DFT results

Within DFT-PBEsol, rhombohedral LiAgPb2I6 (space group R3) is found to have an electron band mass of 0.77 m_e.

Within DFT (LDA), rhombohedral RbAlC2O6 (space group R-3) (remark: doubtful) is found to have an electron band mass of 1.80 m_e.